1. Mg3 O10 W2 (space group Pbcn): r2SCAN+U (remark: the magnetic order is undecided) net spin moment 0.1 μB/atom